GGA-PBEsol run on Sc3NiGa3Si2 (space group P31m, no. 157), neutral Ga vacancy, 27 atoms per supercell, pure elements as reference finished: defect formation enthalpy ΔHf = 1.6 eV
GGA-PBEsol run on HfTiN2 (space group P63/mmc), neutral Ti-on-Hf antisite, 32-atom cell, from the pure elements finished: defect formation enthalpy ΔHf = 0.1 eV
GGA-PBEsol run on Ru2RhAl3 (space group P-3m1, no. 164), neutral Rh vacancy, 36 atoms per supercell, pure elements as reference finished: defect formation enthalpy ΔHf = 2.7 eV
MACE-MPA-0 (machine-learned potential) run on Sc7GaN8 (space group C2/m), neutral Ga-on-Sc antisite (site 3 of 4), 32-atom cell, from the pure elements finished: defect formation enthalpy ΔHf = 4.1 eV
LDA run on Rb4IrO4 (space group C2/m, no. 12), neutral Rb vacancy (4-fold site), 36 atoms per supercell, pure elements as reference (remark: doubtful: it includes the strain energy of another functional's geometry) finished: defect formation enthalpy ΔHf = 1.9 eV
r²SCAN+rVV10 run on CaMn2NAs (space group Cmcm), neutral Ca vacancy, 30-atom cell, from the pure elements finished: defect formation enthalpy ΔHf = 4.7 eV
MACE-MPA-0 (machine-learned potential) run on CuGe2P3 (space group Imm2), neutral O interstitial, 30-atom cell, from the pure elements finished: defect formation enthalpy ΔHf = -1.4 eV
r²SCAN run on Ti10CuSb5 (space group C2, no. 5), neutral Ti vacancy (6-fold site), 32 atoms per supercell, pure elements as reference finished: defect formation enthalpy ΔHf = 1.6 eV
GGA-PBEsol run on HfPdSi (space group P2_1/m, no. 11), neutral Hf vacancy (next to 5 Hf, 5 Pd and 5 Si), 36 atoms per supercell, pure elements as reference finished: defect formation enthalpy ΔHf = 3.7 eV
HSE06 run on MgZr2Mo (space group P4/mmm), neutral Mg vacancy, 32-atom cell, from the pure elements (remark: doubtful: it includes the strain energy of another functional's geometry) finished: defect formation enthalpy ΔHf = 1.7 eV
HSE06 run on In2GeSTe2 (space group P3m1, no. 156), neutral Te vacancy (next to 6 In), 24 atoms per supercell, pure elements as reference (remark: doubtful: it includes the strain energy of another functional's geometry) finished: defect formation enthalpy ΔHf = 1.0 eV
GGA-PBEsol run on Mn6B2Si (space group Immm, no. 71), neutral Si vacancy (10-fold site), 36 atoms per supercell, pure elements as reference (remark: doubtful: the cells may be in different spin or electronic states, so their differences needn't come from the stated change) finished: defect formation enthalpy ΔHf = 2.1 eV
r²SCAN run on YRhBC (space group P4/nmm, no. 129), neutral interstitial Rh, 32 atoms per supercell, pure elements as reference finished: defect formation enthalpy ΔHf = 3.1 eV
GGA-PBEsol run on Nb6C5N (space group P-31m, no. 162), neutral antisite N on the C sublattice (site 3 of 3), 36 atoms per supercell, pure elements as reference finished: defect formation enthalpy ΔHf = -1.8 eV
GGA-PBEsol run on ScNbPd14 (space group P4/mmm, no. 123), neutral Pd vacancy (site 4 of 5), 32 atoms per supercell, pure elements as reference finished: defect formation enthalpy ΔHf = 1.7 eV
vdW-DF-C09 run on AlAsSe3 (space group C2/m), neutral Se vacancy (next to 2 Al and 1 As), 30-atom cell, from the pure elements (remark: doubtful: it includes the strain energy of another functional's geometry) finished: defect formation enthalpy ΔHf = 2.1 eV
GGA-PBEsol run on Pd4Cu3Sn2 (space group C2/m), neutral Sn-on-Cu antisite (next to 8 Pd and 4 Sn), 36-atom cell, from the pure elements finished: defect formation enthalpy ΔHf = 0.6 eV
GGA-PBEsol run on Sc6InN7 (space group R-3, no. 148), neutral Sc vacancy, 28 atoms per supercell, pure elements as reference (remark: doubtful) finished: defect formation enthalpy ΔHf = 9.5 eV
GGA-PBEsol run on BaAgO2 (space group P4/mmm), neutral Ag-on-Ba antisite, 32-atom cell, from the pure elements finished: defect formation enthalpy ΔHf = 7.0 eV
r²SCAN run on Hf6PtTe2 (space group P31m, no. 157), neutral Te vacancy, 27 atoms per supercell, pure elements as reference finished: defect formation enthalpy ΔHf = 3.8 eV
PET-OMat-S (machine-learned potential) run on MgCd3O4 (space group Cmmm, no. 65), neutral Cd vacancy (site 1 of 2), 32 atoms per supercell, pure elements as reference finished: defect formation enthalpy ΔHf = 3.0 eV
LDA run on Ga3P2As (space group P63mc), neutral P vacancy (site 1 of 2), 36-atom cell, from the pure elements (remark: doubtful: it includes the strain energy of another functional's geometry) finished: defect formation enthalpy ΔHf = 3.6 eV
HSE06 run on VMo2 (space group Cmcm), neutral Mo-on-V antisite, 36-atom cell, Mo-rich (remark: doubtful: it includes the strain energy of another functional's geometry) finished: defect formation enthalpy ΔHf = -0.2 eV
MACE-MPA-0 (machine-learned potential) run on Fe4IrCoSi2 (space group P-4m2), neutral Co-on-Ir antisite, 32-atom cell, from the pure elements finished: defect formation enthalpy ΔHf = 0.1 eV